Relaxed structures from a DFT study of the O vacancy at the threading screw (c-type) dislocation in ZnO (P63mc)

They can include metastable forms and reference structures, such as a clean host or a free molecule. Learned potentials proposed many of the starting structures, and made any amorphous part.

The defect in the dipole's cell (O335Zn336), relaxed in r2SCAN:
671
Lattice="17.7143 -19.567 2.6031 20.9673 19.567 -2.603 0 0 10.4225" pbc="T T T"
O 27.647 12.125 -1.482
O 18.034 12.12 -1.372
O 24.444 12.13 -1.284
O 16.408 14.909 -1.326
O 21.229 12.13 -1.245
Zn 14.753 10.239 -1.057
O 19.599 14.964 -1.117
O 22.83 14.952 -1.078
Zn 16.394 7.481 -0.852
Zn 27.698 10.242 -0.908
Zn 26.09 7.431 -0.78
Zn 18.001 10.242 -0.781
Zn 16.361 13.001 -0.834
O 21.198 17.763 -0.802
Zn 19.612 7.439 -0.667
Zn 21.229 10.244 -0.665
Zn 24.467 10.243 -0.709
Zn 26.089 13.043 -0.693
Zn 17.991 4.653 -0.583
Zn 22.856 7.44 -0.643
Zn 22.845 13.043 -0.577
Zn 19.603 13.052 -0.62
Zn 24.493 4.635 -0.549
Zn 21.236 4.653 -0.488
Zn 17.946 15.84 -0.486
Zn 21.212 15.835 -0.372
Zn 19.624 1.879 -0.246
Zn 22.867 1.872 -0.246
O 35.62 1.859 -0.235
O 5.121 4.653 -0.105
O 32.336 1.912 0.032
Zn 1.865 0.902 0.116
Zn 5.108 0.892 0.108
O 8.299 4.776 0.089
Zn 14.592 -0.887 0.182
Zn 27.575 -0.868 0.192
Zn 8.308 0.848 0.197
Zn 37.289 0.896 0.171
O 9.763 2.128 0.178
O 34.034 4.664 0.236
Zn 33.952 0.891 0.304
O 9.992 7.463 0.418
Zn 16.346 -3.662 0.513
Zn 26.062 -3.667 0.499
Zn 6.723 3.667 0.506
O 11.452 -4.641 0.621
O 11.644 4.648 0.606
O 11.599 10.269 0.564
O 30.953 -4.676 0.705
O 30.806 4.667 0.698
Zn 30.596 -1.315 0.766
Zn 11.535 1.546 0.757
O 13.213 7.469 0.788
Zn 27.601 -6.584 0.93
Zn 13.129 -3.584 0.858
Zn 32.476 3.608 0.95
Zn 9.824 3.925 0.93
Zn 8.279 6.582 0.857
O 29.238 7.458 0.916
O 14.808 10.28 0.925
Zn 29.139 -3.928 0.966
O 8.277 -4.611 1.098
O 13.442 1.996 1.082
O 14.833 4.698 1.138
O 16.425 7.472 1.127
O 27.629 10.25 1.07
O 16.406 13.092 1.144
Zn 11.566 -6.495 1.246
O 9.953 -1.711 1.21
O 27.619 4.636 1.159
Zn 11.537 6.527 1.219
O 26.025 7.446 1.197
O 18.022 10.275 1.197
Zn 30.854 -6.539 1.334
O 32.51 -1.898 1.346
O 29.246 1.783 1.27
Zn 30.918 6.509 1.347
O 19.613 7.437 1.312
O 22.825 7.443 1.337
O 21.221 10.268 1.313
O 24.428 10.273 1.269
O 26.036 13.092 1.288
Zn 9.95 -9.321 1.385
O 5.094 -4.614 1.418
O 17.992 4.611 1.397
O 24.436 4.619 1.433
Zn 13.135 9.34 1.388
O 19.618 13.098 1.358
O 22.825 13.086 1.401
Zn 9.971 -3.689 1.515
O 21.213 4.617 1.493
Zn 29.303 9.319 1.542
O 17.994 15.913 1.494
Zn 8.349 -6.51 1.62
O 6.704 -1.81 1.59
O 26.026 1.818 1.591
Zn 29.318 3.72 1.585
Zn 14.726 12.138 1.566
O 21.213 15.892 1.606
Zn 32.411 -3.792 1.743
O 16.352 1.77 1.659
O 19.587 1.806 1.735
O 22.824 1.808 1.736
Zn 13.146 3.829 1.657
Zn 27.692 6.52 1.709
Zn 14.752 6.588 1.656
Zn 16.363 9.349 1.713
O 3.483 -1.809 1.759
O 35.637 -1.775 1.784
Zn 26.064 9.311 1.807
Zn 27.666 12.084 1.758
Zn 17.972 6.518 1.904
Zn 24.457 6.519 1.949
Zn 19.598 9.316 1.899
Zn 22.836 9.32 1.934
Zn 17.98 12.127 1.857
Zn 24.453 12.12 1.947
Zn 16.337 14.911 1.864
Zn 6.755 -3.742 2.015
Zn 16.335 3.722 1.992
Zn 26.093 3.739 2.038
Zn 21.217 6.52 2.007
Zn 21.212 12.119 1.984
O 17.921 -0.994 2.074
O 21.191 -0.983 2.055
O 24.446 -0.988 2.077
O 1.86 0.979 2.099
O 5.127 0.984 2.096
Zn 19.58 14.919 2.115
Zn 3.5 -3.736 2.19
O 14.559 -1.049 2.215
O 27.643 -1.007 2.177
Zn 30.337 0.462 2.237
O 8.352 1.014 2.199
O 37.267 0.988 2.155
Zn 19.586 3.732 2.17
Zn 22.839 3.73 2.178
Zn 22.83 14.908 2.151
Zn 8.257 -0.923 2.284
Zn 11.059 -0.638 2.264
Zn 27.614 0.945 2.253
Zn 14.633 0.958 2.283
O 33.922 1.02 2.331
O 19.578 -14.918 2.447
O 19.577 -3.757 2.35
O 22.834 -3.759 2.361
Zn 33.906 -0.969 2.412
Zn 17.962 0.945 2.446
Zn 24.453 0.951 2.442
Zn 21.201 17.692 2.417
O 16.311 -14.922 2.544
O 21.207 -6.532 2.54
O 16.324 -3.755 2.492
O 26.093 -3.758 2.494
Zn 1.867 -0.95 2.51
Zn 5.115 -0.957 2.453
Zn 37.281 -0.949 2.522
Zn 21.209 0.947 2.469
O 6.749 3.757 2.497
O 17.958 -12.135 2.633
O 21.206 -12.122 2.6
O 19.586 -9.329 2.633
O 17.967 -6.532 2.601
O 24.462 -6.536 2.633
O 24.425 -12.075 2.72
O 22.821 -9.309 2.663
O 11.543 1.125 2.701
O 14.718 -12.113 2.822
O 16.352 -9.339 2.753
O 14.727 -6.571 2.812
O 13.079 -3.796 2.846
Zn 16.292 -1.808 2.844
Zn 19.564 -1.833 2.783
Zn 22.815 -1.832 2.791
Zn 3.492 1.827 2.817
O 8.349 6.571 2.833
O 26.079 -9.321 2.854
O 27.698 -6.523 2.907
O 29.332 -3.753 2.911
Zn 26.039 -1.825 2.91
Zn 6.714 1.827 2.921
Zn 35.64 1.801 2.943
O 32.42 3.765 2.942
O 9.948 3.852 2.881
Zn 17.963 -15.884 3.027
Zn 21.202 -15.886 3.002
O 13.104 -9.315 3.018
Zn 21.203 -4.626 3.043
O 9.995 9.324 3.013
O 11.475 -12.106 3.129
Zn 17.976 -4.624 3.11
Zn 24.439 -4.624 3.114
Zn 29.323 -1.776 3.078
Zn 5.098 4.635 3.115
Zn 14.725 -15.905 3.198
Zn 19.592 -13.085 3.186
Zn 22.81 -13.08 3.231
Zn 19.598 -7.445 3.217
Zn 22.814 -7.426 3.24
O 11.492 -6.504 3.226
Zn 9.816 1.922 3.225
O 11.601 6.499 3.201
Zn 16.363 -13.091 3.292
Zn 17.992 -10.278 3.299
Zn 21.204 -10.262 3.259
Zn 16.394 -7.461 3.345
O 30.931 -6.47 3.319
Zn 14.777 -4.672 3.313
O 30.849 6.514 3.329
Zn 24.407 -10.223 3.379
O 9.883 -9.306 3.363
Zn 26.027 -7.435 3.426
Zn 27.623 -4.612 3.411
Zn 13.193 -1.934 3.409
Zn 32.486 1.876 3.444
Zn 34.116 4.649 3.403
Zn 8.252 4.686 3.394
O 13.207 9.297 3.367
Zn 13.146 -13.069 3.543
Zn 14.77 -10.258 3.488
O 9.765 -3.835 3.484
O 29.246 9.315 3.522
O 14.816 12.118 3.542
Zn 27.643 -10.233 3.639
Zn 13.169 -7.448 3.646
O 8.249 -6.544 3.601
O 13.142 3.588 3.626
O 29.15 3.817 3.565
O 14.788 6.462 3.631
Zn 9.925 7.455 3.635
Zn 29.246 -7.419 3.747
O 32.511 -3.595 3.744
O 27.614 6.539 3.691
O 16.408 9.291 3.69
O 27.631 12.11 3.736
Zn 11.555 -10.258 3.797
Zn 11.546 -4.62 3.819
O 26.024 9.319 3.786
Zn 11.54 10.271 3.797
O 18.028 12.112 3.833
O 16.433 14.939 3.84
Zn 30.799 -4.61 3.938
O 30.701 1.154 3.95
Zn 11.475 4.644 3.859
Zn 30.908 4.63 3.907
O 18.001 6.466 3.883
O 24.426 6.477 3.93
O 19.622 9.29 3.877
O 22.83 9.303 3.914
O 24.44 12.141 3.926
Zn 9.951 -7.452 4.015
O 6.676 -3.647 4.004
O 11.345 -1.374 3.974
O 16.373 3.646 3.97
O 26.033 3.65 4.029
O 21.218 6.48 3.985
Zn 13.122 7.445 4.035
O 21.229 12.123 3.965
O 19.593 3.675 4.149
Zn 29.306 7.445 4.134
O 19.619 14.942 4.097
O 22.842 14.952 4.132
O 3.462 -3.674 4.169
O 27.53 0.792 4.246
O 22.815 3.673 4.158
Zn 14.746 10.248 4.156
O 8.175 -0.792 4.264
O 14.617 0.839 4.283
Zn 12.781 1.728 4.341
Zn 28.965 2.077 4.337
Zn 14.69 4.612 4.33
Zn 27.687 10.228 4.312
Zn 8.273 -4.761 4.38
Zn 9.556 -2.14 4.354
O 5.056 -0.878 4.433
O 34 -0.844 4.44
O 17.938 0.888 4.423
O 21.188 0.89 4.448
O 24.405 0.875 4.422
Zn 27.638 4.734 4.436
Zn 16.349 7.434 4.354
Zn 26.051 7.468 4.439
Zn 17.98 10.231 4.423
Zn 16.366 13.03 4.356
O 21.235 17.754 4.4
O 1.848 -0.889 4.489
O 37.296 -0.88 4.503
Zn 19.587 7.433 4.54
Zn 21.216 10.238 4.546
Zn 24.45 10.258 4.504
Zn 26.084 13.053 4.52
Zn 5.101 -4.654 4.643
Zn 17.942 4.638 4.63
Zn 22.833 7.444 4.57
Zn 19.6 13.033 4.592
Zn 22.839 13.044 4.636
Zn 24.45 4.645 4.659
Zn 21.204 4.651 4.722
Zn 17.973 15.813 4.729
Zn 32.459 -1.98 4.783
O 16.352 -1.876 4.832
O 19.598 -1.877 4.765
O 22.863 -1.881 4.773
O 3.518 1.875 4.799
Zn 16.246 1.855 4.79
Zn 21.224 15.829 4.835
Zn 6.674 -1.871 4.912
O 26.166 -1.873 4.894
Zn 35.65 -1.861 4.918
O 6.814 1.863 4.905
Zn 26.031 1.86 4.908
O 35.686 1.878 4.934
O 17.955 -15.814 5.007
O 21.211 -15.817 4.982
O 21.228 -4.651 5.024
Zn 3.468 -1.88 4.995
O 29.558 -1.846 5.036
Zn 19.558 1.873 4.957
Zn 22.809 1.872 4.971
O 17.969 -4.65 5.09
O 24.504 -4.648 5.1
O 5.15 4.644 5.098
O 14.701 -15.824 5.178
O 19.596 -13.038 5.165
O 22.837 -13.026 5.212
O 21.221 -10.235 5.238
O 19.601 -7.444 5.197
O 22.853 -7.429 5.22
O 10.14 1.884 5.155
O 16.344 -13.04 5.272
O 17.986 -10.259 5.277
O 16.382 -7.486 5.323
O 14.791 -4.77 5.293
Zn 17.984 -0.891 5.295
Zn 21.229 -0.904 5.283
Zn 24.494 -0.9 5.3
Zn 27.862 -0.904 5.329
Zn 1.889 0.903 5.326
Zn 5.148 0.894 5.323
Zn 17.95 -17.737 5.444
O 24.461 -10.216 5.356
O 26.108 -7.435 5.402
O 27.788 -4.627 5.382
O 13.325 -2.122 5.383
Zn 14.783 -0.845 5.399
Zn 8.489 0.887 5.403
Zn 37.329 0.9 5.378
O 32.611 2.088 5.441
O 8.406 4.653 5.364
O 34.12 4.758 5.385
O 13.107 -13.013 5.52
O 14.731 -10.236 5.467
Zn 34.12 0.871 5.531
O 13.102 -7.453 5.63
Zn 19.608 -3.679 5.583
Zn 22.851 -3.685 5.587
O 10.005 7.446 5.615
Zn 19.589 -14.94 5.677
O 29.348 -7.446 5.725
Zn 16.37 -3.664 5.704
Zn 26.094 -3.665 5.738
Zn 6.742 3.664 5.736
Zn 16.356 -14.948 5.777
Zn 21.204 -12.116 5.831
O 11.496 -10.251 5.778
Zn 17.999 -6.481 5.827
Zn 21.217 -6.478 5.773
O 11.446 -4.639 5.817
O 11.633 4.644 5.832
O 11.6 10.247 5.775
Zn 17.99 -12.138 5.865
Zn 19.602 -9.3 5.864
Zn 22.814 -9.281 5.899
Zn 24.45 -6.47 5.869
O 31.009 -4.625 5.912
O 30.791 4.653 5.903
Zn 14.777 -12.12 6.042
Zn 24.4 -12.087 5.965
Zn 16.402 -9.335 5.987
O 9.878 -7.456 5.998
Zn 11.554 -1.537 5.966
Zn 30.878 1.466 6.013
O 13.202 7.444 6.012
Zn 26.045 -9.288 6.081
Zn 14.815 -6.575 6.064
Zn 27.677 -6.46 6.113
Zn 13.268 -3.919 6.135
Zn 29.329 -3.526 6.054
Zn 9.957 3.589 6.073
Zn 8.332 6.497 6.05
O 29.231 7.477 6.116
O 14.809 10.256 6.134
Zn 13.167 -9.323 6.249
Zn 32.593 3.889 6.209
O 9.646 -1.989 6.297
O 29.009 1.964 6.299
O 14.811 4.614 6.303
O 16.41 7.44 6.331
O 27.645 10.289 6.291
O 16.45 13.017 6.333
Zn 11.561 -12.127 6.371
Zn 11.556 -6.52 6.429
O 8.258 -4.689 6.355
O 13.134 1.717 6.412
O 27.61 4.687 6.412
O 26.021 7.472 6.417
O 18.03 10.236 6.401
Zn 11.523 6.498 6.455
Zn 30.903 6.521 6.541
O 19.619 7.426 6.52
O 22.832 7.44 6.55
O 21.23 10.262 6.525
O 24.433 10.284 6.483
O 26.054 13.109 6.499
Zn 9.954 -9.329 6.594
Zn 30.85 -6.478 6.561
O 5.096 -4.604 6.623
O 17.994 4.615 6.613
O 24.445 4.61 6.64
Zn 13.137 9.319 6.596
O 19.632 13.083 6.572
O 22.838 13.089 6.614
O 32.554 -1.775 6.71
Zn 13.117 3.694 6.72
O 21.223 4.613 6.703
O 18.029 15.905 6.716
O 16.381 1.812 6.787
Zn 14.741 6.511 6.829
Zn 29.31 9.336 6.754
Zn 14.742 12.121 6.756
O 21.24 15.891 6.815
Zn 8.339 -6.581 6.87
Zn 9.946 -3.822 6.871
O 6.737 -1.765 6.886
O 35.747 -1.821 6.913
O 19.599 1.809 6.939
O 26.084 1.764 6.885
Zn 29.289 3.793 6.916
Zn 16.361 9.318 6.913
Zn 32.449 -3.787 6.967
O 3.501 -1.805 6.977
O 22.84 1.803 6.952
Zn 27.687 6.572 6.95
Zn 26.076 9.343 7.025
Zn 17.973 6.521 7.112
Zn 19.613 9.302 7.112
Zn 22.848 9.318 7.146
Zn 18.012 12.076 7.072
Zn 16.441 14.797 7.121
Zn 6.757 -3.719 7.215
Zn 16.336 3.742 7.214
Zn 26.098 3.712 7.242
Zn 21.224 6.515 7.218
Zn 24.464 6.513 7.16
Zn 21.232 12.113 7.198
Zn 24.474 12.133 7.159
O 17.961 -0.984 7.284
O 21.226 -0.983 7.265
O 24.498 -1 7.282
O 1.885 0.98 7.31
O 5.16 0.995 7.308
Zn 19.619 14.903 7.324
O 17.97 -17.687 7.427
Zn 3.507 -3.732 7.407
O 27.87 -1.076 7.372
O 14.738 -1.01 7.4
O 37.303 0.981 7.367
O 8.523 1.051 7.438
Zn 19.592 3.734 7.375
Zn 22.847 3.726 7.394
Zn 22.859 14.912 7.363
Zn 8.46 -0.957 7.506
Zn 12.027 0.649 7.471
Zn 14.831 0.927 7.485
Zn 27.797 0.929 7.495
O 34.071 0.99 7.525
O 19.599 -3.752 7.564
O 22.855 -3.763 7.567
Zn 31.434 -0.596 7.641
Zn 17.974 0.957 7.642
Zn 21.251 17.686 7.639
O 19.6 -14.917 7.658
O 16.344 -3.753 7.695
O 26.114 -3.77 7.714
Zn 37.345 -0.955 7.737
Zn 1.889 -0.948 7.726
Zn 5.131 -0.944 7.68
Zn 34.235 -0.941 7.697
Zn 21.217 0.947 7.679
Zn 24.468 0.938 7.66
O 6.762 3.754 7.715
O 16.341 -14.911 7.759
O 17.975 -12.13 7.845
O 21.224 -12.128 7.811
O 19.597 -9.33 7.844
O 17.978 -6.533 7.808
O 21.218 -6.536 7.752
O 24.466 -6.537 7.847
O 24.464 -12.125 7.94
O 22.837 -9.325 7.876
O 11.548 -1.114 7.908
O 14.749 -12.079 8.021
O 16.366 -9.328 7.965
O 14.747 -6.561 8.041
O 29.363 -3.822 8.042
Zn 19.6 -1.828 7.997
Zn 22.855 -1.837 7.994
Zn 26.129 -1.816 8.042
O 30.879 1.143 7.997
Zn 3.52 1.833 8.024
O 8.36 6.57 8.026
O 26.08 -9.343 8.057
O 27.703 -6.577 8.085
O 13.142 -3.845 8.088
Zn 16.377 -1.823 8.117
Zn 6.794 1.809 8.07
O 10.008 3.798 8.062
Zn 17.984 -15.881 8.239
Zn 21.222 -15.886 8.211
O 13.107 -9.307 8.229
Zn 35.722 1.833 8.206
O 32.487 3.861 8.162
O 9.982 9.309 8.224
Zn 17.999 -4.627 8.31
Zn 21.224 -4.629 8.254
Zn 24.456 -4.623 8.341
Zn 5.112 4.623 8.337
Zn 14.75 -15.891 8.391
Zn 19.605 -13.085 8.398
Zn 22.825 -13.091 8.445
O 11.481 -12.1 8.354
Zn 19.609 -7.446 8.428
O 11.491 -6.487 8.412
Zn 13.274 -1.915 8.427
O 11.598 6.506 8.437
Zn 16.377 -13.08 8.5
Zn 18.002 -10.275 8.513
Zn 21.213 -10.267 8.47
Zn 22.824 -7.438 8.451
O 30.926 -6.502 8.542
Zn 32.604 1.943 8.535
Zn 8.311 4.673 8.531
O 30.843 6.504 8.522
Zn 24.422 -10.261 8.582
O 9.886 -9.282 8.575
Zn 16.415 -7.459 8.572
Zn 26.031 -7.455 8.622
Zn 14.841 -4.675 8.599
Zn 27.66 -4.668 8.561
Zn 29.188 -1.96 8.591
Zn 9.892 1.937 8.625
O 13.209 9.304 8.577
Zn 14.782 -10.233 8.703
O 13.322 3.838 8.691
Zn 34.182 4.683 8.688
O 29.249 9.304 8.732
O 14.826 12.103 8.739
Zn 13.188 -13.004 8.767
Zn 27.642 -10.256 8.845
Zn 13.169 -7.437 8.847
O 8.302 -6.451 8.845
O 9.949 -3.578 8.84
O 14.841 6.547 8.81
O 32.638 -3.836 8.907
O 29.287 3.586 8.89
O 27.657 6.465 8.925
Zn 9.919 7.443 8.857
O 16.43 9.321 8.893
Zn 11.554 -10.242 9.011
Zn 29.243 -7.441 8.963
Zn 11.543 4.621 9.03
O 26.045 9.297 9.001
Zn 11.531 10.241 9.006
Zn 11.617 -4.634 9.07
Zn 30.832 -4.62 9.14
Zn 30.952 4.637 9.146
O 18.022 6.478 9.095
O 24.446 6.469 9.139
O 19.634 9.294 9.091
O 22.839 9.301 9.124
Zn 9.97 -7.432 9.248
O 6.716 -3.641 9.194
O 11.74 1.38 9.184
O 16.412 3.649 9.204
O 26.065 3.645 9.22
O 21.236 6.481 9.196
Zn 13.138 7.448 9.227
O 31.015 -1.407 9.273
O 3.494 -3.673 9.386
O 19.627 3.676 9.355
O 22.846 3.675 9.371
Zn 29.318 7.438 9.362
Zn 8.403 -4.604 9.547
O 8.475 -0.836 9.506
O 14.907 0.794 9.466
O 27.784 0.809 9.497
Zn 6.742 -7.426 9.567
Zn 10.32 -1.722 9.562
O 18.029 0.879 9.622
O 24.478 0.882 9.636
Zn 13.531 2.143 9.561
Zn 27.742 4.609 9.609
Zn 14.817 4.761 9.585
O 1.894 -0.894 9.705
O 5.148 -0.887 9.657
O 37.35 -0.888 9.717
O 34.192 -0.845 9.662
O 21.238 0.891 9.658
Zn 29.579 1.743 9.659
Zn 32.763 -2.138 9.824
Zn 5.151 -4.635 9.857
Zn 6.846 -1.851 10.015
O 19.556 -1.877 9.978
O 22.805 -1.887 9.975
O 26.017 -1.897 10.023
Zn 26.167 1.845 10.021
O 3.489 1.876 10.006
O 16.265 -1.863 10.101
O 6.736 1.879 10.06
Zn 16.415 1.872 10.109
O 17.968 -15.813 10.22
O 21.221 -15.812 10.191
O 21.199 -4.653 10.234
Zn 3.534 -1.873 10.199
Zn 35.752 -1.892 10.233
O 24.457 -4.66 10.32
O 17.934 -4.644 10.293
O 14.717 -15.811 10.381
O 19.591 -13.032 10.377
O 22.83 -13.04 10.424
O 21.207 -10.239 10.449
O 19.578 -7.44 10.408
O 22.827 -7.439 10.429
O 12.935 -1.881 10.358
O 16.346 -13.028 10.481
O 17.968 -10.241 10.491
O 16.339 -7.439 10.547
O 27.627 -4.808 10.539
O 28.952 -2.22 10.515
Zn 17.934 -0.893 10.512
Zn 21.188 -0.901 10.494
Zn 24.413 -0.894 10.513
O 24.436 -10.244 10.559
O 26.046 -7.502 10.601
O 14.678 -4.649 10.569
Zn 17.981 -17.734 10.659
O 13.126 -12.998 10.743
O 14.727 -10.221 10.681
O 13.084 -7.443 10.827
Zn 19.581 -3.68 10.792
Zn 22.82 -3.684 10.801
Zn 19.601 -14.935 10.889
O 29.32 -7.474 10.947
Zn 16.375 -14.933 10.984
Zn 21.205 -12.118 11.043
O 11.492 -10.246 10.989
Zn 17.982 -6.472 11.045
Zn 21.2 -6.48 10.984
Zn 17.99 -12.123 11.077
Zn 19.595 -9.296 11.076
Zn 22.805 -9.289 11.106
Zn 24.427 -6.483 11.073
Zn 24.403 -12.114 11.164
Zn 16.387 -9.298 11.2
O 9.886 -7.443 11.224
Zn 14.792 -12.097 11.267
Zn 26.016 -9.339 11.296
Zn 14.757 -6.491 11.26
Zn 13.16 -9.306 11.461
Zn 11.555 -12.126 11.571
O 17.94 -17.693 12.641
